DFT results

WMoSe2Te2 in P-6m2
functional: PBE+D3(BJ)
volume: 21.8 Å³/atom

WCrO₆ in P4/mmm, tetragonal
functional: DFT-PBE
net magnetic moment: 0.02 μB/atom

SnPt₂S₃Se₃ in P3m1, trigonal
functional: PBE0@PBE
calculated smallest direct gap: 2.058 eV

nickeline (NiAs) in P63/mmc, at 10 GPa
functional: AM05
calculated band gap: 0.00 eV
experimental value: NiAs (niccolite, P63/mmc) at ambient pressure: band gap 0 eV (metallic, no gap)

Fe3AlGe in Pm-3m
functional: PET-OMat-S (machine-learned potential)
remark: without LO-TO splitting
highest zone-center phonon frequency: 476 cm-1

RbLaS₂ in R3̄m, rhombohedral, -1% biaxial strain parallel to (0001)
functional: DFT-PBE
energy relative to the unstrained cell: 1.741 meV/atom
mean in-plane stress, positive in tension: -0.853 GPa

MgZnSe₂ in R3m, rhombohedral, under an applied pressure of 3 GPa
functional: DFT-PBEsol
remark: without LO-TO splitting
highest zone-center phonon frequency: 318 cm-1

InGaSe₂, atomically thin sheet
functional: DFT-HSE06
ionization energy: 6.39 eV

SbBP2 in P3m1
functional: PET-MAD-S 1.6 (machine-learned potential)
volume: 19.5 Å³/atom

Ga₃AlPAs₃ in Amm2, orthorhombic, +1.6% strain along [010], no Poisson relaxation
functional: HSE06@PBE
calculated smallest direct gap: 1.285 eV

AuAgAl in R3m, rhombohedral, under +1.2% shear between [0001] and [112̄0]
functional: DFT-PBEsol
density of states within about 0.2 eV of the Fermi level: 0.251 states/eV per atom
mean Fermi velocity: 10.49 10⁵ m/s
energy relative to the unstrained cell: 0.259 meV/atom
shear stress: 0.454 GPa

K₂AuCl₃ in P3̄m1, trigonal
functional: SevenNet-l3i5 (machine-learned potential)
remark: without LO-TO splitting
highest zone-center phonon frequency: 191 cm-1